r2SCAN meta-GGA gives an O atom (bonded to 2 In and 1 Ga at 1.83 to 2.21 Å) in amorphous InGaZnO4 of low density (4.75 g/cm³) (defect-free, quenched sample 8) (remark: such values missed their lab check; a learned potential made the glass) a C_Q(¹⁷O) of 5.23 MHz and a quadrupolar asymmetry of 0.27.